* Ag7Ga2Al2 intermetallic (Imm2): r2SCAN field gradient Vzz (Ga) 4.37 ×10²¹ V/m², field gradient's asymmetry (Ga) 0.86, quadrupole coupling size (Ga) 18.1 MHz, highest NQR line (Ga) 10.1 MHz
* La2YInN (P4/mmm): r2SCAN+rVV10 mean Bader charge (La) 1.26 e, mean Bader charge (Y) 1.46 e, mean Bader charge (In) -2.03 e, mean Bader charge (N) -1.94 e
* Na8VAs4 (sodium vanadium arsenide) (Fd-3m): r2SCAN mean Bader basin volume (Na) 11.2 Å³, mean Bader basin volume (V) 12.7 Å³, mean Bader basin volume (As) 53.5 Å³
* La2Al3Si (Pmm2): r2SCAN plasma frequency 3.15 eV, rms Fermi velocity 4.82 ×10⁵ m/s, resistivity times mean free path 25.1 ×10⁻¹⁶ Ω m², lowest plasma frequency 2.77 eV, highest plasma frequency 3.55 eV, resistivity times mean free path along best axis 19.4 ×10⁻¹⁶ Ω m²